Computed values

Mg2RhAu4 in I4/mmm was studied in r2SCAN, where its ε_1 at 633 nm equals -6.7 and its ε″(633 nm) equals 17.
Zn3Rh4Hf in P4/mmm was studied in r2SCAN, where its ε_1 at 633 nm equals 6.1 and its ε″(633 nm) equals 19.
Within r2SCAN, ordered Ag2Te0.5S0.5 in C2/c is found to have an ε_1 at 633 nm of 10 and an ε″(633 nm) of 8.0.
Pt4PdMnAs in P4/mmm was studied in r2SCAN, where its ε_1 at 633 nm equals -4.0 and its ε″(633 nm) equals 31.
Within r2SCAN, AgLaAs in P63/mmc is found to have an ε_1 at 633 nm of 9.8 and an ε″(633 nm) of 11.
Within r2SCAN, Zn2AgPd in P4/mmm is found to have an ε_1 at 633 nm of -14 and an ε″(633 nm) of 2.7.
Within r2SCAN, Y6As2PSe3 in C2/m is found to have an ε_1 at 633 nm of 2.5 and an ε″(633 nm) of 1.2.
Ti2NbMo2 in R-3m was studied in r2SCAN, where its ε_1 at 633 nm equals -1.2 and its ε″(633 nm) equals 25.